Computed values

DFT (PBEsol) gives WAlN3 [#11] a volume of 13 Å³/atom.
PET-OMat-S (machine-learned potential) gives ZnAl2SeS3 [Cm] a volume of 22 Å³/atom.
DFT (LDA) gives orthorhombic Cu2GeSe3 [#44] (under biaxial strain of +0.5% in the (010) plane) a density of states within about 0.2 eV of the Fermi level of 0.161 states/eV per atom.
PET-OMat-S (machine-learned potential) gives Ga2MgSe2Te2 [#1] a bulk modulus of 28 GPa.
HSEsol gives VWTa4 [#123] a density of states within about 0.2 eV of the Fermi level of 0.913 states/eV per atom.
DFT (LDA) gives Al5Cu [#12] a volume of 15 Å³/atom.
DFT (PBEsol) predicts that YLiRb2I6 [#225] (in the unit cell of Cs2LiYI6) (remark: without LO-TO splitting) has a highest zone-center phonon of 210 cm-1.
HSE06+D3(BJ) predicts that Pt2SnS2Se4 [#12] has a theoretical smallest direct gap of 1.431 eV, a shear modulus (Hill average) of 35.74 GPa, a Young's modulus (Hill average) of 87.94 GPa and a Poisson's ratio (Hill average) of 0.230.